Computed values

| crystal | space group | method | cell volume per atom [Å3/atom] |
|---|---|---|---|
| Al4N6ScY | Cm | PET-MAD-S 1.6 (machine-learned potential) | 10.0 |
| spinel CdO4Rh2 | - | PET-OMat-S+D3(BJ) (machine-learned potential) | 12.3 |